{"compound": "TcNi", "space_group": "P4/mmm", "method": "GGA-PBEsol", "remark": "doubtful: the cell and its end members may not have kept one structure", "mixing energy relative to Tc and Ni in the Fm-3m structure [meV/atom]": -9.318}